DFT results

MnCo3Pt2Ni2 (C2/m) by DFT-PBEsol (remark: doubtful) → energy of mixing ΔE_mix (reference states: Co2PtNi and Mn2PtNi, both in space group Cmmm) -23.23 meV per atom